formula  symmetry  system  theory  remark  result
orthorhombic perovskite CdSnO3  -  (0 0 1) face, t_film = 11.1 Å  DFT-PBE  -  mean distance to the nearest neighbour 2.112 Å; distance between the film's outermost nuclei 10.14 Å; shortest distance between two atoms 1.998 Å
rutile TiO2  P42/mnm  (100) surface, 4.6 Å film  DFT-PBEsol  -  mean distance to the nearest neighbour 1.811 Å; distance between the film's outermost nuclei 4.079 Å; shortest distance between two atoms 1.801 Å
TiNbCu4  Amm2, No. 38  (1 1 0) face, t_film = 7.7 Å  WC  -  work function 3.5 eV
TaW2MoSi8  P2/m, No. 10  B_{i}×, 24-atom cell, chemical potentials of the pure elements  LAK  doubtful: it includes the strain energy of another functional's geometry  formation energy 1.5 eV
Hf2ZrTi2N5  Imm2, No. 44  (0 1 0) face, t_film = 8.8 Å  r2SCAN+rVV10  -  density of states within about 0.2 eV of the Fermi level 0.455 states/eV per atom
ordered CsI0.5Br0.5  I4/mmm, No. 139  Te_{Br}, -0.8% biaxial strain in the (001) plane, 1/8 doping  PBE+D3  doubtful: it includes the strain energy of another functional's geometry  substitution energy 3.5 eV
Y2TaNbO8  C2, No. 5  V_{O}× (site 3 of 4), 24-atom cell, chemical potentials of the pure elements  MACE-MPA-0 (machine-learned potential)  -  formation energy 6.2 eV
HgGeBr3Cl3  -  sheet  DFT (r2SCAN)  doubtful: it includes the strain energy of another functional's geometry  energy of mixing from HgGeCl6 and HgGeBr6 as such sheets -8.421 meV/atom
schiavinatoite (BNbO4)  -  (1 1 0) face, t_film = 6.7 Å  DFT-PBEsol  -  ionization energy 7.7 eV
Mg2Cd2Se3Te  P3m1, No. 156  -  DFT-PBE  -  calculated band gap 0.9 eV
LiTiPO5  Pnma, No. 62  V_{O}× (site 1 of 4), 32-atom cell, chemical potentials of the pure elements  DFT (LDA)  -  formation energy 5.0 eV
NbWSe4  P-6m2, No. 187  Mo_{W}, 1/4 substitution  GFN1-xTB (tight binding)  doubtful: it relaxed to a cell whose proportions differ from the given one's by over 8%  density of states within about 0.4 eV of the Fermi level 0.535 states/eV per atom
wurtzite MgTe  P63mc  (10-10) surface, 12.0 Å film  DFT (LDA)  doubtful: it includes the strain energy of another functional's geometry  surface energy 0.4 J/m2
face-centered cubic Ru  -  Ni_{Ru}, 1/27 substitution  DFT-PBE  doubtful: it includes the strain energy of another functional's geometry  substitution energy 0.2 eV
delafossite CuGaO2  -  (11-20) face, t_film = 7.4 Å  r2SCAN+D4  -  ionization energy 4.7 eV
Cd4Hg4SSeTe6  Pmm2, No. 25  -  DFT (r2SCAN)  -  volume 33 Å³/atom